First-principles data

Compound  Symmetry  Case  Theory  Result
LiGdHg7Zn7Se8S8  Cm  (11-2) slab  r2SCAN+rVV10  surface energy σ 0.50 J m⁻²
K3HgInS4  P212121  -  HSE  computed direct gap E_g^dir 2.84 eV; computed band gap with SOC 2.83 eV